First-principles data

Within DFT-PBE, B2 Os1 Ta2 [P4/mnc] (non-spin-polarized) is found to have a volume of 12 Å³/atom.
Within DFT-r2SCAN, α-AgF2 [Pbca] (bands: r2scan) is found to have a width of the frontier d band of 1.69 eV, a strongest hopping in the frontier d bands of 0.190 eV, a dimensions in which the strong hoppings join the ions of 2 and a spread of the frontier d orbitals' levels of 0.00 eV.
Al1 Cu2 Hf4 [Cmmm] was studied in DFT-r2SCAN, where its net moment equals 0.0 μB/atom.
Within DFT-HSE06, Bi1 Br1 La4 O4 [Imma] is found to have a computed band gap of 2.1 eV.